First-principles data

crystal  space group  theory  formation enthalpy [eV per atom]
Ti5Rh4Pt  P4/mmm  PET-MAD-S 1.6 (machine-learned potential)  -0.82
VB3  C2/m  r²SCAN  -0.55